Calculated properties

## Ge4SSe2Te (R3m)
LDA results
remark: doubtful: it includes the strain energy of another functional's geometry
formation energy: -0.18 eV/atom